Calculated properties

| Formula | Space group | Functional | Bulk modulus B [GPa] | experiment |
|---|---|---|---|---|
| As | Pm-3m | MACE-MPA-0 (machine-learned potential) | 84 | As (R-3m): bulk modulus 63.1 GPa (298 K) |
| LuOBr | P4/nmm | PBEsol | 31 | - |
| rhombohedral ordered RuGe₀.₁₂₅Si₀.₈₇₅ | #146 | MACE-MPA-0 (machine-learned potential) | 181 | - |
| Ga5AlPAs5 | P3m1 | PBE | 64 | - |
| hexagonal FH₄N | #186 | revPBE+D3(BJ) | 33 | - |
| cubic BSc₃Sn | #221 | PBEsol | 89 | - |
| rhombohedral ordered ZnS₀.₆Te₀.₄ | #160 | Stillinger-Weber (force field) | 102 | - |
| TlGaSeTe | P-6m2 | PBE+D3(BJ) | 26 | - |
| SiSn | R-3m | optB88-vdW | 51 | - |
| NiSe | F-43m | LDA | 115 | - |
| AgNbO2S | Ima2 | SevenNet-l3i5 (machine-learned potential) | 58 | - |
| monoclinic ordered In₀.₇₅Al₀.₂₅N | #6 | GFN1-xTB (tight binding) | 80 | - |
| cubic InN₄Y₃ | #221 | LDA | 178 | - |
| Ag | Fm-3m | LDA | 136 | bulk modulus 101 GPa (fcc, 298 K) |
| IrCo2 | Immm | PET-OMat-S (machine-learned potential) | 100 | - |
| RhCo | Fd-3m | MACE-MPA-0 (machine-learned potential) | 224 | - |